First-principles data

- C54 TiGe<sub>2</sub> (Fddd, orthorhombic), (010) face, 10.7 Å film: rSCAN work function 4.75 eV
- Fe<sub>2</sub>PCl (P4mm, tetragonal), 2D form, 3 layers: DFT (LDA) (remark: doubtful) work function 3.86 eV
- NbP (I4<sub>1</sub>md, tetragonal), (110) face, 3.5 Å film: DFT-PBE work function 4.26 eV
- Pt<sub>3</sub>Au (C2/c, monoclinic), (001) face, 4.6 Å film: DFT-PBE work function 5.76 eV